Calculated properties

At the HSE06 (relaxed in HSE06) level, vacant O site in amorphous In–Ga–Zn oxide (In:Ga:Zn = 2:1:2) (161-atom sample no. 7) (remark: a learned potential made the glass; not checked against measurements; the RPA puts such levels lower in energy; corrected for the glass's own relaxation) shows a +2/0 transition level depth below the conduction band edge, from the global-minimum site of each charge state of -0.12 eV.

At the r2SCAN level, vacant O site in amorphous In–Ga–Zn oxide (In:Ga:Zn = 3:2:1) (174-atom sample no. 1) (remark: a learned potential made the glass; not checked against measurements; the RPA puts such levels lower in energy) shows a +2/0 transition level depth below the conduction band edge, from the global-minimum site of each charge state of -0.21 eV.

According to HSE06 (relaxed in HSE06), V_O in a-In-Ga-O (In:Ga = 1:1) (mean over sites) (remark: a learned potential made the glass; not checked against measurements; the RPA puts such levels lower in energy; some of its traps are shallow in r2SCAN, and may ionise in a larger cell) has a (0/+2) transition level below the conduction band of -0.22 eV, a (+2/0) charge transition level below the conduction band minimum, after any downhill hop in each charge state of -0.29 eV and a depth of the +2/0 charge-transition level below the conduction-band minimum, same site for both charge states of 0.06 eV.

According to HSE06 (relaxed in HSE06), N on O's site in amorphous In-Ga-Zn oxide (In:Ga:Zn = 1:3:2) (at an O site originally bonded to Ga at 1.84 Å, Zn at 1.89 Å, In at 2.16 Å) (remark: a learned potential made the glass; not checked against measurements, and a related check on crystals missed; the RPA puts such levels lower in energy; one site in one model; may include the glass's own relaxation) has a (−1/+1) transition level below the conduction band of 1.12 eV.

According to HSE06, a-InGaZnO (In:Ga:Zn = 2:3:1) with one O atom replaced by N (mean over 6 sites with 1 In + 2 Ga around the replaced O) (remark: a learned potential made the glass; not checked against measurements, and a related check on crystals missed; the RPA puts such levels lower in energy) has a (−1/+1) transition level below the conduction band of 1.08 eV.

According to DD-PBE0, H interstitial in amorphous Ga-Zn-O (Ga:Zn = 5:1) (174-atom sample no. 5) (remark: a learned potential made the glass; not checked against measurements) has an E_c − E(+1/-1) between the ground-state sites of the two charge states (q = -1: hydride only) of 0.46 eV and a +1/-1 transition level depth below the conduction band edge, from the global-minimum site of each charge state of 0.52 eV.

At the HSE06 level, N occupying the oxygen site in underdense a-InGaZnO4 (ρ = 4.75 g cm⁻³) (at an O site originally bonded to Ga at 1.80 Å, Zn at 1.91 Å, Zn at 2.10 Å) (remark: a learned potential made the glass; not checked against measurements, and a related check on crystals missed; a single hole may be bound too weakly; one site in one model) shows a (0/+1) donor level below the conduction band of 1.43 eV, a (−1/0) acceptor level below the conduction band of 0.54 eV, a (0/+1) donor level above the valence band of 1.27 eV and a (−1/0) acceptor level above the valence band of 2.17 eV.

According to DD-PBE0, an interstitial O2 molecule in a-InGaZnO of composition In:Ga:Zn = 1:1:4 (at a site beside a void where it rests at charge 0 as a triplet O2 molecule, with O bonded to Zn at 2.44 Å, and O bonded to no metal) (remark: a learned potential made the glass; not checked against measurements, and a related check on crystals missed; one site in one model) has a (−2/0) transition level below the conduction band of 1.10 eV, a (−1/0) acceptor level below the conduction band of 1.46 eV and a (−2/−1) double acceptor level below the conduction band of 0.73 eV.

At the HISS level, a-InGaZnO (In:Ga:Zn = 2:1:1) with one O atom replaced by Cl (at an O site originally bonded to Ga at 1.83 Å, Ga at 1.84 Å, Zn at 2.03 Å) (remark: a learned potential made the glass; not checked against measurements; one site in one model) shows a (−1/+1) transition level below the conduction band of -0.59 eV.

At the HSE06 (relaxed in HSE06) level, O interstitial in amorphous In-Ga-Zn-O (In:Ga:Zn = 1:4:1) (at a site where it rests at charge 0 as a peroxide ion, with O bonded to Zn at 1.96 Å, Ga at 2.08 Å, and O bonded to Ga at 1.88 Å, Zn at 2.08 Å) (remark: a learned potential made the glass; not checked against measurements, and a related check on crystals missed; one site in one model) shows a (−1/0) acceptor level below the conduction band of 0.58 eV, a (−2/−1) double acceptor level below the conduction band of 1.13 eV, a (−2/0) transition level above the valence band of 2.21 eV, a (−1/0) acceptor level above the valence band of 2.49 eV and a (−2/−1) double acceptor level above the valence band of 1.94 eV.

At the HSE06 (relaxed in HSE06) level, a-InGaZnO (In:Ga:Zn = 2:1:3) with one O atom replaced by N (at an O site originally bonded to In at 2.10 Å, In at 2.10 Å, Zn at 2.17 Å, In at 2.26 Å) (remark: a learned potential made the glass; not checked against measurements, and a related check on crystals missed; the RPA puts such levels lower in energy; one site in one model) shows a (−1/+1) transition level below the conduction band of 0.53 eV.

According to r2SCAN, O interstitial in amorphous In-Ga-Zn-O (In:Ga:Zn = 10:1:1) (at a site where it rests at charge 0 as a peroxide ion, with O bonded to Zn at 2.10 Å, In at 2.28 Å, and O bonded to In at 2.18 Å, In at 2.19 Å, In at 2.37 Å) (remark: a learned potential made the glass; not checked against measurements, and a related check on crystals missed; the RPA puts such levels lower in energy; one site in one model; includes a lasting rearrangement of the glass) has a (−2/0) transition level below the conduction band of 0.29 eV.